* Cl on O's site in amorphous InGaZnO4, at an O site originally bonded to Ga at 1.86 Å, Zn at 1.97 Å, In at 2.21 Å: DD-PBE0 (remark: a learned potential made the glass; not checked against measurements; one site in one model; includes a lasting rearrangement of the glass) Fermi level, counted upwards from the conduction band minimum, at which the ion takes two electrons and parts into a neutral O vacancy and a distant ion (charge +1) 0.05 eV